Simulation summary

Formula & Symmetry & System & Theory & Remark & Result \\
\hline
(110) NiW surface & P4/mmm & 5.6 Å thin film & DFT (PBE) & doubtful & DOS near EF (about ±0.2 eV) 1.036 states/eV per atom \\
(10-10) wurtzite gallium(III) nitride surface & P6₃mc & 8.4 Å thin film & DFT (PBE) & - & surface formation energy 1.53 J m-2 \\
fcc Ir & Fm-3m & (001) surface, 15.3 Å film & SevenNet-l3i5 (machine-learned potential) & - & surface formation energy 2.70 J m-2 \\
(11-20) HgSbTe₂ surface & P-6m2 & 7.7 Å thin film & DFT-LDA & doubtful & surface formation energy 0.21 J m-2 \\